DFT results

Formula & Symmetry & System & Method & Remark & Result \\
\hline
NaBiHf2O6 & Imm2 & - & vdW-DF3-opt1 & without LO-TO splitting & highest Γ-point phonon frequency 792 cm⁻¹ \\
Hg2Zn3S3Te2 & R3m & - & PBEsol & - & volume per atom 24.9 Å³ per atom \\
TiNb2Al2 & P4/mbm & on the lattice of TiMo2Al2 & r2SCAN & - & density of states within about 0.2 eV of the Fermi energy 0.688 states/eV per atom \\
Mg2CuSi2 & P4/mbm & - & PET-OMAD-S (machine-learned potential) & - & compression modulus 79 GPa \\
rock-salt SnP & Fm-3m & - & HSE12s & - & calculated E_gap 0.00 eV \\
RbNaLi2Se2 & P4mm & - & PBEsol & without LO-TO splitting & highest Γ-point phonon frequency 392 cm⁻¹ \\
layered lithium niobite & - & +0.8% biaxial strain in the (11-20) plane & r2SCAN & - & calculated smallest direct gap 1.751 eV \\
VWCN & Pm & on the lattice of TaWCN & r2SCAN & doubtful & EPC constant λ 0.088; average distance an electron travels between collisions at 300 K 22.14 nm \\
Sc2GaAl2N5 & R3m & - & r2SCAN & - & formation energy -1.41 eV/atom \\
AlPS2Se2 & P1 & - & PET-OMAD-S (machine-learned potential) & - & volume per atom 23.8 Å³ per atom \\
ordered Hg0.75Zn0.25Te & Pm & - & r2SCAN+SOC & doubtful: it includes the strain energy of another functional's geometry & formation energy -0.29 eV/atom \\
hexagonal palladium monotelluride & - & +1% biaxial strain in the (0001) plane, other dimensions held & HSE06 & - & density of states within about 0.2 eV of the Fermi energy 0.401 states/eV per atom; avg. Fermi velocity vF 6.800 10⁵ m/s; strain energy 3.359 meV per atom; ⟨σ∥⟩ (tension positive) 2.439 GPa \\
Ti5NbN6 & P-3m1 & - & LDA & - & density of states within about 0.4 eV of the Fermi energy 0.440 states/eV per atom \\
HfTiGe2O8 & I-4 & - & vdW-DF3-opt1 & - & volume per atom 9.9 Å³ per atom \\
In & Cmcm & - & HSE06 & - & density of states within about 0.4 eV of the Fermi energy 0.415 states/eV per atom \\
AuCu6Ge & P-6m2 & - & MACE-MPA-0 (machine-learned potential) & - & lowest q = 0 optical phonon frequency ν_opt (minus sign if imaginary) 80.10 cm⁻¹ \\